Simulation summary

- Lu2 Nb1 O8 Ta1 [Immm]: MACE-MPA-0 (machine-learned potential) (remark: doubtful: the cell and its end members may not have kept one structure) energy of mixing from LuTaO4 and LuNbO4 in the Cmmm structure -1.594 meV/atom